Calculated properties

formula; system; functional; remark; result
amorphous InGaZnO4 of low density (5.24 g/cm³); O atom (bonded to 1 In and 2 Ga at 1.85 to 2.09 Å), defect-free, quenched sample 5; HSE06 on r2SCAN geometries; "such values missed their lab check; a learned potential made the glass"; oxygen-17 quadrupolar coupling C_Q 5.68 MHz
wz-GaN with a cation-site Lu concentration of 16.7%; zero pressure, one Ga40Lu8N48 SQS; r2SCAN+rVV10; not checked against measurements; longitudinal sound velocity v_33^D 6.69 km s⁻¹
gaseous Zn(nPr)⁻; singlet, anion of: propylzinc; ωB97X-D3(BJ); -; "Hirshfeld charge q(Zn) -0.44 e; Hirshfeld charge on the propyl ligand -0.56 e"
RuCp2 adsorbed on Al-terminated RuAl(100) precovered with 5.0 C2H5 per nm²; in-plane cell area 1.61 nm²; optB88-vdW//rev-vdW-DF2; the same calculation in rev-vdW-DF2 missed its lab check on clean surfaces; "energy of adsorption (negative = exothermic) -0.65 eV; ΔΔE_ads vs. clean surface (positive = weaker binding) 0.00 eV"
acetone adsorbed on amorphous SiO2 with 4.1 F per nm²; non-dissociative adsorption, θ = 0.69 nm⁻²; ωB97M-V//r2SCAN+rVV10; "not checked against measurements; one small patch, and a learned potential made the glass; the surface is metastable, as it has a lower form; at best metastable, as a reacted form is lower in r2SCAN+rVV10"; adsorption energy, defined as E(adsorbate/surface) − E(surface) − E(free adsorbate) -0.72 eV
hydrogen-occupied oxygen vacancy (one H) in a-In-Ga-Zn-O, metal atomic ratio In:Ga:Zn = 2:1:1; -; DD-PBE0; "a learned potential made the glass; not checked against measurements"; "site-to-site standard deviation of the minimum single-hop barrier from metal-bound H to a hydroxyl, q = +1 0.29 eV; std. dev. of the lowest single-hop energy barrier over sites, H migration among metal sites, charge state +1 0.56 eV"
aqueous-phase scission of the gallium–phosphorus bond in Ga(OH)2(H2O)-PH2 (a molecular model for GaP) by the OH⁻ ion; 1 further explicit water, etchant at 1 mol/L, hydrolysis; ωB97M-V/C-PCM//B3LYP-D4; "this method missed its lab check; in ωB97M-V/SMD it lies below a neighboring minimum, so is no barrier from that side; includes the metal's uptake of water; the metal may hold too few waters; with so few waters the separated reactants lie too high, so the etchant seems too reactive"; ΔG(separated reactants → TS2) at 25 °C (H transfer) -30.2 kJ/mol
N on O's site in amorphous In-Zn oxide (In:Zn = 1:3); at an O site originally bonded to Zn at 1.95 Å, Zn at 2.00 Å, Zn at 2.03 Å, In at 2.05 Å; HSE06 (relaxed in HSE06); "a learned potential made the glass; not checked against measurements, and a related check on crystals missed; one site in one model"; effective Hubbard correlation energy U of the defect -0.44 eV